DFT-PBE predicts that Ga2AlAs3 [R3] has a crystal density of 4.570 g/cm3, a mean nearest-neighbor separation of 2.483 angstrom, a lattice parameter a of 7.015 angstrom, a cell parameter along the c axis of 20.01 angstrom and a mean distance d_avg of the 4 nearest atoms from the As site of 2.487 angstrom.
DFT-PBE gives Co5Ag6Al [No. 156] a crystal density of 9.004 g/cm3, a mean nearest-neighbor separation of 2.639 angstrom, a lattice parameter a of 2.763 angstrom, a cell parameter along the c axis of 27.03 angstrom and a mean distance d_avg of the 12 nearest atoms from the Al site of 2.807 angstrom.
DFT-PBE predicts that ZnSn [I-4m2] has a crystal density of 6.608 g/cm3, a mean nearest-neighbor separation of 2.844 angstrom, a lattice parameter a of 5.475 angstrom, a cell parameter along the c axis of 3.086 angstrom and a mean distance d_avg of the 6 nearest atoms from the Zn site of 2.925 angstrom.
DFT-PBEsol gives Mo2TiN3 [No. 187] a crystal density of 8.013 g/cm3, a mean nearest-neighbor separation of 2.139 angstrom, a lattice parameter a of 2.846 angstrom, a cell parameter along the c axis of 8.326 angstrom and a mean distance d_avg of the 6 nearest atoms from the Ti site of 2.164 angstrom.